| Crystal | Symmetry | Functional | Computed Kane energy E_P of the lowest direct interband transition [eV] | Δn at 589 nm | Real refractive index (589 nm) |
|---|---|---|---|---|---|
| FeMoO₃ | No. 2 | r2SCAN+U | 0.07 | 0.607 | 2.31 |